{"formula": "the transition state of the gas-phase protolysis Ir(cod)Cp + HCOOH → Ir(HCOO)(cod) + CpH", "case": "singlet path; cod: 1,5-cyclooctadiene", "xc": "ωB97X-D3(BJ)", "Ir-C distance (breaking bond) [Å]": 2.26, "Ir-C Mayer bond order (breaking bond)": 0.86, "H-O distance (breaking bond) [Å]": 1.25, "H-O Mayer bond order (breaking bond)": 0.43, "Ir-O distance (forming bond) [Å]": 2.12, "Ir-O Mayer bond order (forming bond)": 0.38}